DFT results

- Ba2TiTaO6 (P4/mmm), -1% biaxial strain in the (001) plane: DFT-PBEsol N(E) within ~0.2 eV of E$_F$ 0.210 states/eV per atom, strain energy E$_s$ 3.634 meV atom⁻¹, mean biaxial stress (tension positive) -4.163 GPa
- AlGa$_3$P$_4$ (P$\bar{4}$3m, cubic), (001) plane strained biaxially by +3%, remaining dimensions unchanged: PET-OMAD-S (machine-learned potential) softest optical mode frequency at q = 0 (negative if unstable) 97.79 cm⁻¹